Computed values

r²SCAN gives a neutral Mn vacancy defect in MnFe4Al3 (P4/mmm) a vacancy-induced change in total magnetic moment of -3.52 μ_B.

r²SCAN gives a neutral Zn vacancy in NaZnAs (P4/nmm) a vacancy-induced change in total magnetic moment of 0.00 μ_B.

r²SCAN gives a neutral O vacancy in RuTaO4 (I41md) a vacancy-induced change in total magnetic moment of 0.00 μ_B.

r²SCAN gives a neutral Be vacancy defect in Na2BeB2O5 (C2/c) a vacancy-induced change in total magnetic moment of 0.00 μ_B.

r2SCAN+U predicts that a neutral O vacancy in YTiNbO6 (P21/c) has a vacancy-induced change in total magnetic moment of 0.00 μ_B.

r2SCAN+rVV10 gives a neutral La vacancy defect in SrLa2Se4 (I-42d) a vacancy-induced change in total magnetic moment of 1 μ_B.

r²SCAN gives a neutral O vacancy defect in ScIrO4 (P21/c) a vacancy-induced change in total magnetic moment of 1.95 μ_B.

r2SCAN+rVV10 gives a neutral S vacancy defect in ordered Sb2Se2.25S0.75 (P-1) a vacancy-induced change in total magnetic moment of 0.00 μ_B.

r²SCAN predicts that a neutral S vacancy defect in PbSc2S4 (Pnma) has a vacancy-induced change in total magnetic moment of 0.00 μ_B.

r2SCAN+rVV10 predicts that a neutral As vacancy defect in InAsTe3 (R3m) has a vacancy-induced change in total magnetic moment of 0.00 μ_B.

r²SCAN gives a neutral Bi vacancy in Bi2MgSnO6 (P21/c) a vacancy-induced change in total magnetic moment of 1 μ_B.

r2SCANh predicts that a neutral B vacancy defect in Sr3B2S6 (C2/c) has a vacancy-induced change in total magnetic moment of 1 μ_B.

r²SCAN gives a neutral Mn vacancy defect in VMnGa8 (Pm-3m) a vacancy-induced change in total magnetic moment of 1.3 μ_B.

r2SCAN+rVV10 predicts that a neutral Zn vacancy in Cd3ZnTe4 (I-42m) has a vacancy-induced change in total magnetic moment of 0.00 μ_B.

r²SCAN gives a neutral Sr vacancy defect in Sr3Ag4Ge4 (Immm) a vacancy-induced change in total magnetic moment of 0.00 μ_B.

r²SCAN predicts that a neutral Ba vacancy in Ba2Ge2Se5 (Pnma) has a vacancy-induced change in total magnetic moment of 0.00 μ_B.